Computed values

1. gas-phase oxidative addition TaHCp2 + N2H4 → TaH(NH2)2Cp2: transition-state theory with Eckart tunneling on r2SCAN-D4//ωB97X-D3(BJ) (remark: the same calculation in ωB97M-V missed its lab check on rates; needs a change of spin, so may be far slower; may be far slower at low pressure; a path in another spin may be far faster; strong spin-orbit coupling is left out) common logarithm of the limiting high-pressure second-order rate constant in cm³/(molecule·s) at 100 °C via the triplet pathway -26.9, common logarithm of the limiting high-pressure second-order rate constant in cm³/(molecule·s) at 200 °C via the triplet pathway -25.0, common logarithm of the limiting high-pressure second-order rate constant in cm³/(molecule·s) at 300 °C via the triplet pathway -23.4, common logarithm of the limiting high-pressure second-order rate constant in cm³/(molecule·s) at 400 °C via the triplet pathway -22.0
2. gas-phase insertion TiCpCl3 + SiF2 → Ti(SiClF2)CpCl2: transition-state theory with Eckart tunneling on r2SCAN-D4//ωB97X-D3(BJ) (remark: the same calculation in ωB97M-V missed its lab check on rates; overstated, as the saddle lies below the reactants; may be far slower at low pressure) log10 rate constant (cm3 molecule-1 s-1, 100 °C, high-P limit) -15.1, log10 rate constant (cm3 molecule-1 s-1, 200 °C, high-P limit) -15.2, log10 rate constant (cm3 molecule-1 s-1, 300 °C, high-P limit) -15.3, log10 rate constant (cm3 molecule-1 s-1, 400 °C, high-P limit) -15.3
3. gas-phase formation of BH2Br and SiH3Br from BHBr2 and SiH4 via ligand exchange: transition-state theory with Eckart tunneling on r2SCAN-D4//ωB97X-D3(BJ) (remark: not checked against measurements) log10 rate constant (cm3 molecule-1 s-1, 100 °C, high-P limit) -22.8, log10 rate constant (cm3 molecule-1 s-1, 200 °C, high-P limit) -20.7, log10 rate constant (cm3 molecule-1 s-1, 300 °C, high-P limit) -19.4, log10 rate constant (cm3 molecule-1 s-1, 400 °C, high-P limit) -18.4
4. gas-phase formation of MoH(O)Cl3 and GeH3Cl from MoOCl4 and GeH4 via ligand exchange: transition-state theory with Eckart tunneling on PW6B95-D3(BJ)//ωB97X-D3(BJ) (remark: not checked against measurements) log10 rate constant (cm3 molecule-1 s-1, 100 °C, high-P limit) -25.2, log10 rate constant (cm3 molecule-1 s-1, 200 °C, high-P limit) -22.6, log10 rate constant (cm3 molecule-1 s-1, 300 °C, high-P limit) -20.9, log10 rate constant (cm3 molecule-1 s-1, 400 °C, high-P limit) -19.7
5. gas-phase formation of RuH2(O)F2 and BH2F from RuH(O)F3 and BH3 via ligand exchange: transition-state theory with Eckart tunneling on ωB97M-V//ωB97X-D3(BJ) (remark: not checked against measurements; a species has a lower, rearranged form; overstated, as the saddle lies below the reactants) log10 rate constant (cm3 molecule-1 s-1, 100 °C, high-P limit) -11.4, log10 rate constant (cm3 molecule-1 s-1, 200 °C, high-P limit) -11.7, log10 rate constant (cm3 molecule-1 s-1, 300 °C, high-P limit) -11.8, log10 rate constant (cm3 molecule-1 s-1, 400 °C, high-P limit) -11.9